Compound; Space group; Case; Method; Remark; Isotropic ²⁷Al hyperfine coupling a [MHz]; Axial ²⁷Al hyperfine coupling b (A∥ = a + 2b) [MHz]
α-Al2O3; R-3c; Ge on Al's site next to a vacancy of O, charge 0, spin 1/2, about C1 symmetry, nucleus: Al with 5 O at 1.82 to 1.98 Å, 3.18 Å from the atom with the most spin; HSE06; the isotropic part lacks core polarization; 105; 8.48